DFT results

HSE06-D3(BJ)//r2SCAN+rVV10 gives the etch step (*O)3SiCl + HCl(g) + H2O(g) → (*O)2SiCl2 + *OH + H2O(g) (HCl breaking the Si-O back bond, with H2O as the proton's relay) on amorphous SiO2 surface with a coverage of 4.1 OH/nm² (at the Si atom initially coordinated to three O at 1.60, 1.62 and 1.64 Å and one Cl at 2.04 Å, breaking the 1.64 Å bond, 1.45 nm² supercell) (remark: one patch of a glass that a learned potential made; one site of one small amorphous model; the reference surface relaxed to a lower form; the surface is metastable, as it has a lower form) a slab LUMO energy vs. vacuum after reaction, with any gas-phase product removed of -1.90 eV.

HSE06 gives the Ti_i defect in t-HfO2 (remark: a lower state may be missing; this method missed its lab check on levels) a zero-phonon transition energy for hole capture by the q = +3 defect of 3.34 eV, a lattice reorganization energy λ (h⁺ capture, initial q = +3) of 1.18 eV, an average phonon energy for hole capture in charge state +3 of 63 meV, a classical barrier for nonradiative hole capture in charge state +3 of 0.98 eV, an emission maximum assuming radiative hole capture by a center of charge +3 of 2.15 eV and a photoluminescence linewidth at room temperature for recombination of a valence-band hole with the defect in charge state +3 of 0.70 eV.

PBE0-D3(BJ) predicts that gaseous iPr-dad (iPr-dad: 1,4-diisopropyl-1,4-diazabutadiene) has a total dipole moment of 0.00 D, a HOMO energy of -7.44 eV, a calculated H-L gap of 6.04 eV, a ZPE of 607.8 kJ/mol and a S° at 298 K of 442 J/(mol K).

harmonic transition-state theory on r2SCAN+rVV10//rev-vdW-DF2 predicts that the reaction SiCl2CH3* → CH3* + SiCl2* on Si-terminated CoSi2(111) (remark: the same calculation in rev-vdW-DF2 missed its lab check on barriers) has a log₁₀ of the forward rate constant kf (s⁻¹) at 200 °C of 4.0, a log₁₀ of the forward rate constant kf (s⁻¹) at 300 °C of 5.4, a log₁₀ of the forward rate constant kf (s⁻¹) at 400 °C of 6.5 and a log10 of the site-normalized backward rate constant in s⁻¹ at unit coverages, 300 °C of 5.1.

r2SCAN predicts that the (N_i–H_i) defect complex in 4H-SiC in P6_3mc, #186 (4H polytype, charge 0, Cs symmetry, local vibrational mode: the 6th highest of 8) (remark: may lie within the host's longitudinal optical band) has a ¹²C→¹³C isotope shift of the harmonic frequency for one C atom 1.09 Å from the defect's H of -22.5 cm^-1.

HSE06 gives Se on O's site in InGaZnO4 in P2/m (with its cations ordered, on the O site with 2 Ga + 2 Zn neighbours at a mean 2.03 Å, net spin 1 μB at charge +1 and 0 μB at charge 0, in a metastable form at charge 0) (remark: one charge is never the lowest (negative U); such barriers missed their lab check, and real ones can be far lower) a classical barrier to electron trapping by the defect in charge state +1, from configuration-coordinate curves of 0.29 eV, an activation barrier for capture of an electron at charge +1, Marcus model of 0.36 eV, a classical hole capture barrier at charge 0 from the configuration coordinate diagram of 0.12 eV and a hole capture barrier from Marcus theory (initial charge state 0) of 0.08 eV.

PBE0-D3(BJ)//ωB97X-D3(BJ) predicts that gaseous C3F8 (name: octafluoropropane) has an ionization energy without geometry relaxation of 13.11 eV and an adiabatic ionization energy of 11.97 eV.

rev-vdW-DF2 predicts that Ta(HF)(NH)F4 on N-terminated ε-TaN(10-11) (remark: this method missed its lab check; a bond is so stretched that an adsorbate may be little more than its pieces; some starts fell apart, so it may be short-lived) has an E_f (vs. Ta(s), HF(g), NH3(g), H2(g)) of -8.83 eV.

detailed balance with unit sticking on rev-vdW-DF2 predicts that AlH2F adsorbed on Al/Ir-terminated IrAl(110) (remark: this method missed its lab check on binding energies; a bond is so stretched that an adsorbate may be little more than its pieces) has a log10 of the desorption rate constant in s⁻¹ at 200 °C of -20.2, a log10 of the desorption rate constant in s⁻¹ at 300 °C of -13.9 and a log10 of the desorption rate constant in s⁻¹ at 400 °C of -9.4.

r2SCAN+rVV10 predicts that a single N atom on a pristine freestanding hexagonal SiO2 bilayer (remark: barely checked against measurements; a lower state that displaces an atom of the sheet isn't counted) has an atomic binding energy at the strongest binding site (free-atom reference, exothermic positive) of 0.26 eV and an energy relative to ½ N2 (at its deepest site) of 4.51 eV.

r2SCAN on r2SCAN+rVV10 geometries predicts that the reaction As-As + H2O → As-OH + H-As of one molecule with one As-As bond in non-crystalline As2Se3 (lowest located in a site search for this bond type) (remark: barely checked against measurements; a learned potential made the glass; probably about 0.2 eV too low, to judge by coupled cluster on molecules; a higher saddle may lie on the way) has a transition-state energy relative to the gas-phase molecule and pristine glass of 1.08 eV.

r2SCAN on r2SCAN+rVV10 geometries predicts that a Pbcn TiO2 (001) slab model (α-PbO2 prototype, 7 cation layers, no substrate) (clean slab, indexed to a 4.5 × 5.5 × 4.9 Å bulk cell) (remark: not checked against measurements; these methods wrongly put other TiO2 phases below rutile) has a ΔE vs. bulk rutile (P42/mnm) of 274.7 meV per cation and an energy of the bulk counterpart above bulk rutile (P42/mnm) of -19.5 meV per cation.

LAK gives the F_i defect in a W(001)–orthorhombic Hf0.5Zr0.5O2–W(001) heterostructure (N = 7.5×10¹³ cm⁻², 1.9 Å from the electrode's outermost plane at interface 1) (remark: one site in one model; far spins add noise; not checked against measurements) a formation energy at the Fermi energy of the electrode, using the F2 molecule as the chemical potential reference of -4.59 eV.

r2SCAN+rVV10 predicts that wurtzite AlN with O on 6.25% of the anion sites and compensating vacancies on 2.08% of the cation sites (stress-free, Al47N45O3 cell) has a mass density of 3.253 g/cm^3, an effective polar phonon frequency (⊥ c) of 679 cm^-1 and an effective polar phonon frequency along c of 602 cm^-1.

optB88-vdW//rev-vdW-DF2 predicts that an adlayer of atomic Zn on W(110) (1.14 nm² cell) (remark: not checked against measurements; at best metastable in rev-vdW-DF2; lies above a mixture of thinner and denser layers in rev-vdW-DF2) has a coverage-averaged adsorption energy at 14.9/nm², per adsorbate, negative when stable of -1.59 eV.

LAK on r2SCAN geometries gives a Zn atom (bonded to 3 O; to 4 O without the defect; 1.63 Å from the defect) at an O vacancy (charge 0; the missing O was bonded to 1 In, 1 Ga and 1 Zn; nearest metals Ga at 1.5 Å, Zn at 1.6 Å, In at 2.1 Å, In at 3.2 Å and In at 3.4 Å) in amorphous phase of In-Ga-Zn-O with 4:2:3 cation stoichiometry (remark: such values missed their lab check; a learned potential made the glass) a nuclear quadrupole coupling constant C_Q of ⁶⁷Zn of 23.7 MHz.

r2SCAN + T-matrix and Boltzmann transport predicts that the Cl_C defect in cubic diamond (C) (net charge: -1, unpaired electrons: 2, free-carrier scattering omitted) (remark: this method missed its lab check on dopants that give free carriers; leaves out scattering by the defect's spin or reorientation) has a 300 K lattice thermal conductivity at a defect density of 1E17 cm-3 of 2320 W m-1 K-1, a lattice thermal conductivity at room temperature for a defect concentration of 1 × 10¹⁸ cm⁻³ of 2150 W m-1 K-1, a κph (T = 300 K, n_def = 1 × 10¹⁹ cm⁻³) of 1440 W m-1 K-1 and a κph (T = 300 K, N_def = 1 × 10²⁰ cm⁻³) of 576 W m-1 K-1.

ωB97M(2)//PBE0-D3(BJ) predicts that the gas-phase reaction Ir(MeCp)(CO)2 + H2 → IrH(CO)2 + MeCpH (remark: not checked against measurements) has a reaction enthalpy at 298 K of 237.5 kJ/mol.

rev-vdW-DF2 gives CH3C(N)CH2O* + O* -> CH3C(N)CHO* + OH* on Cu (111) a length of the breaking C-H bond in the transition state of 1.28 angstrom, a r(H···O) of the newly forming bond in the transition structure of 1.40 angstrom, an imaginary frequency of the transition state (magnitude, rigid slab) of 1015 cm^-1, a net Bader charge of the adsorbate at the transition state of -1.73 e and a ZPVE correction to the forward barrier height of -0.13 eV.

RPBE//rev-vdW-DF2 gives the reaction AlCpI2* → AlI2* + (Cp)* on Al/Co-terminated CoAl(110) (remark: the barrier may be far too high, as the path may not begin at the reactant's lowest pose; only an estimate, as no saddle converged) an ETS − E(gas-phase reactant) of -1.62 eV.

PBEsol ΔSCF on HSE06+D3(BJ) geometries predicts that a Si atom (bonded to 4 O at 1.61 to 1.62 Å; 7.1 Å into the amorphous SiO2 from the interface) in a stack of amorphous SiO2 on single-layer MoS2 (remark: atoms' shifts narrowly missed their lab check; one small model of the interface; the frozen core made Si's shifts 12% too large in test molecules) has a ΔBE(Si 2p) vs. the amorphous SiO2 interior mean of -0.08 eV, a Si 2p XPS shift (initial-state part, referenced to the average peak position inside the amorphous SiO2 film) of -0.08 eV and a final-state (relaxation) component of the Si 2p chemical shift referenced to the mean peak position inside the amorphous SiO2 of 0.00 eV.

B3LYP-D4/C-PCM gives the third activated complex of the reaction in which an aqueous OH⁻ ion breaks the silicon–germanium bond of the SiGe model compound SiH2(OH)-GeH3 (3 further explicit waters, etchant at 1 mol/L, associative path; at this point: H transfer) a silicon–germanium separation along the bond to the leaving group of 4.014 angstrom and an imaginary frequency magnitude of 1389 cm^-1.

transition-state theory on rev-vdW-DF2//r2SCAN+rVV10 gives the ligand transfer F* + CCl4 → Cl* + CFCl3, which hands Cl to a top Zr atom (originally bonded to 6 F) on β-phase ZrF4(100) (1.54 nm² surface cell) (remark: r2SCAN+rVV10 missed its lab check on barriers) a log10 of the rate in s⁻¹ at which a free site reacts over the barrier with the gas at 1 Torr, 150 °C of -2.0, a log10 of the rate in s⁻¹ at which a free site reacts over the barrier with the gas at 1 Torr, 250 °C of -1.3, a log10 of the rate in s⁻¹ at which a free site reacts over the barrier with the gas at 1 Torr, 350 °C of -0.9, a log10 of the first-order rate constant in s⁻¹ for reaction of the adsorbed reactant at 150 °C of 5.8, a log10 of the first-order rate constant in s⁻¹ for reaction of the adsorbed reactant at 250 °C of 7.1 and a log10 of the first-order rate constant in s⁻¹ for reaction of the adsorbed reactant at 350 °C of 8.0.

ωB97M-V//ωB97X-D3(BJ) gives the gas-phase dissociative electron attachment e⁻ + Zr(SiH3)(OMe)3 → Zr(SiH3)(OMe)2⁻ + OCH3 (remark: not checked against measurements; a ground state's spin is unsure) a thermochemical threshold at 0 K of 4.46 eV.